DFT results

Formula & Method & Result \\
\hline
a (10-12) grain boundary in Ru & r²SCAN (CP2K, on a learned potential's structure) & specific GB resistivity γ 0.5493 fΩ m² \\
a Σ13(134) grain boundary in Cu with S in hole 1 & PET-MAD (a learned potential) & mean segregation energy ΔE_seg per point defect -0.548 eV; grain boundary energy (GBE) 0.643 J m⁻²; GB excess volume 0.683 Å \\
O-decorated Σ3(111) boundary in Mo (interstitial position 2, 2× supercell) & PET-MAD (a learned potential) & mean segregation energy ΔE_seg per point defect -2.13 eV; grain boundary energy (GBE) 0.807 J m⁻²; GB excess volume 0.317 Å \\
substitutional selenium dopant at the amorphous-Ti0.50Si0.50-on-Si contact (wide sample 4, atomic layer 1, Si site 3, neighbouring atoms: 3 Ti and 3 Si) & HSE06+SOC & energy change on segregation from the bulk -1.75 eV; Φ_Bn shift -0.0219 eV \\
Sb migration along the O–Si⁴⁺–O path in a-SiO2 (model A, around site 53, Si–O–Si angles 132° and 145°) & PET-MAD (a learned potential) & defect formation energy E_form, taking the atom in crystalline silicon as the reference 2.33 eV; reaction energy of the hop 0.745 eV; E_m 1.31 eV \\
Σ3(112) Mo grain boundary co-doped with C at interstitial position 3 and S on the small-volume Mo site & PET-MAD (a learned potential) & mean segregation energy ΔE_seg per point defect -0.829 eV; grain boundary energy (GBE) -1.59 J m⁻²; GB excess volume 1.09 Å \\
Si(0)-Si(+3)-O diffusion step of Bi at the (001)-oriented Si/SiO2 interface (structural model A, entry no. 1, 2.39 Å Si-Si bond, 118° Si-O-Si angle) & PET-MAD (a learned potential) & reaction energy of the hop 0.240 eV; E_m 0.339 eV \\
Σ17(410) grain boundary in Cu with C in hole 1 and C in hole 2 and C in hole 3 and C for its roomy atom & PET-MAD (a learned potential) & mean segregation energy ΔE_seg per point defect -0.909 eV; grain boundary energy (GBE) -1.25 J m⁻²; GB excess volume 0.983 Å \\
chemisorbed oxygen on Zn(0001) & r²SCAN (our DFT code, four layers) & adsorption energy of oxygen at a coverage of 1/4 ML -1.87 eV; E_ads(O) from 1/4 to 1/2 ML -1.52 eV; oxygen adsorption energy for the coverage step from 1/2 to 1 ML 1.25 eV; adsorption-induced work-function shift ΔΦ at θ = 1/4 ML 1.4 eV; surface-normal vibrational wavenumber of O at 1/4 ML 432 cm-1 \\
(20-21) grain boundary in ruthenium with sulfur replacing the host atom at the more open site & LDA (CP2K, unrelaxed, minimal basis) & specific GB resistivity γ 0.4468 fΩ m² \\
Cu Σ17(410) GB with interstitial C at site 2, substitutional C at the large-volume site and substitutional S at the small-volume site & r²SCAN (our DFT code, relaxing) & mean segregation energy ΔE_seg per point defect -1.35 eV; grain boundary energy (GBE) -1.47 J m⁻²; GB excess volume 1.44 Å; specific GB resistivity γ 1.255 fΩ m² \\
reaction between F2(HO)Si-OCH3 and HF & ωB97M-V (Psi4, def2-TZVPD, basis: jun-cc-pV(Q+d)Z) & reaction barrier height ΔE‡ 0.508 eV; reaction energy -0.279 eV \\
chemisorbed O on 1 ML of Re on Ir-covered Pd(111) strained by -4% & PET-MAD (a learned potential, free layers: 4, layers: 7) & adsorption energy of oxygen at a coverage of 1/4 ML -3.82 eV; E_ads(O) from 1/4 to 1/2 ML -3.90 eV; oxygen adsorption energy for the coverage step from 1/2 to 1 ML -3.59 eV; surface-normal vibrational wavenumber of O at 1/4 ML 545 cm-1 \\
O-covered Re–Rh–Re(0001) surface & the mean of r²SCAN and BEEF-vdW & adsorption energy of oxygen at a coverage of 1/4 ML -3.60 eV; E_ads(O) from 1/4 to 1/2 ML -3.36 eV; oxygen adsorption energy for the coverage step from 1/2 to 1 ML -3.07 eV; adsorption-induced work-function shift ΔΦ at θ = 1/4 ML -0.11 eV; surface-normal vibrational wavenumber of O at 1/4 ML 519 cm-1; energy of interchanging the first and second layers of the O-covered surface 0.28 eV/atom \\
Ga for Si in plane 2 (site 2, with 2 Ge and 2 Si as neighbours) at a contact of amorphous Ni0.50(Si,Ge)0.50 on Si0.5Ge0.5, sample 1 & HSE06 (our DFT code, unrelaxed) & energy change on segregation from the bulk -0.325 eV; Φ_Bn shift 0.454 eV \\
Sn for Si in plane 3 (site 1, with 4 Si as neighbours) at a contact of amorphous Ni0.50Si0.50 on Si, sample 3 & HSE06 (VASP, unrelaxed) & energy change on segregation from the bulk 0.172 eV; Φ_Bn shift -0.0242 eV \\